Computed values

Calculations on Na2Be2O3 (No. 14) with evGW0 from r2SCAN yield a minimum direct band gap (evGW0) of 8.19 eV. With HSE06, with the vacuum from r2SCAN+rVV10, we obtain for a (001)-oriented LiAg2TaS4 surface (No. 121) a HSE06 ionisation potential (IP) of 6.65 eV and an E_vac − E_CBM (HSE06, most stable face) of 3.98 eV.